Calculated properties

Within HSEsol, the (100) surface of InAsO4 (I41/amd) (10.3 Å film) is found to have an electron affinity of 5.53 eV.
MgLuAlO4(11-20) (R3m) (5.0 Å film) was studied in optB88-vdW, where its electron affinity equals 2.16 eV.
Within r2SCAN, the (100) surface of GaAl4AsSb4 (Imm2) (8.6 Å film) is found to have an electron affinity of 4.04 eV.
Within r2SCAN+D3(BJ), ordered Ga0.8Al0.2As(010) (Cm) (8.1 Å film) is found to have an electron affinity of 3.97 eV.
An atomically thin sheet of InGaSSe (P3m1) (1 layer) was studied in LDA, where its electron affinity equals 4.89 eV.
Within HISS, Tl2MnSiSe4(100) (I-42m) (4.0 Å film) (remark: not the ground state) is found to have an electron affinity of 4.81 eV.
ordered Ga0.5Al0.5P(001) (P21/m) (12.9 Å film) was studied in HSE06, where its electron affinity equals 3.61 eV.
Pb2HgS3(010) (C2/m) (14.8 Å film) was studied in HISS+SOC, where its electron affinity equals 4.12 eV.
The (101) surface of Hg2SiS4 (I-42m) (5.0 Å film) was studied in r2SCAN, where its electron affinity equals 4.04 eV.
Within HSE06, neutral antisite Bi on the S sublattice in a sheet of Bi2S2Se (35-atom cell) (remark: doubtful) is found to have an electron affinity of 6.17 eV.
Within HSE12, In5N4P(11-20) (R3m) (3.6 Å film) is found to have an electron affinity of 3.70 eV.
The (11-20) surface of MgPb2S2Se (P3m1) (4.1 Å film) was studied in EV93, where its electron affinity equals 2.26 eV.
The (110) surface of Ag2PdO2 (C2/m) (11.3 Å film) was studied in LDA, where its electron affinity equals 5.60 eV.
The (010) surface of RbH2OF (Pnma) (4.1 Å film) was studied in HSE06 (remark: doubtful: the cells may differ in a second way, such as a distortion that only some of them made, so their differences needn't come from the stated change), where its electron affinity equals 0.85 eV.
Within PBEsol, Ba2MgBi2(100) (Cmc21) (5.0 Å film) is found to have an electron affinity of 1.80 eV.
Within PBEsol, the (11-20) surface of Cd2SnS2Se (P3m1) (7.9 Å film) is found to have an electron affinity of 4.01 eV.
An atomically thin sheet of PtSSe (P-3m1) (2 layers) was studied in optB88-vdW, where its electron affinity equals 5.04 eV.
The (010) surface of Ag2TlAsS4 (I222) (6.8 Å film) was studied in r2SCAN, where its electron affinity equals 3.80 eV.
BiSF(11-20) (P63mc) (8.1 Å film) was studied in r2SCAN, where its electron affinity equals 3.51 eV.
A sheet of TiBr2 (C2/m) (4 layers) was studied in TASK, where its electron affinity equals 4.01 eV.
Within HSE06, Ba3Zn2P4(010) (C2/m) (6.5 Å film) (remark: doubtful: the cells may differ in a second way, such as a distortion that only some of them made, so their differences needn't come from the stated change) is found to have an electron affinity of 2.81 eV.
Within r2SCAN+D3(BJ), a sheet of GeP (R3m) (2 layers) (remark: doubtful) is found to have an electron affinity of 4.48 eV.
Within HSE06, ordered Mg0.25Zn0.75S(010) (Cm) (5.8 Å film) is found to have an electron affinity of 2.93 eV.
Within LDA, Ta2VO6(010) (C2/m) (7.4 Å film) is found to have an electron affinity of 3.33 eV.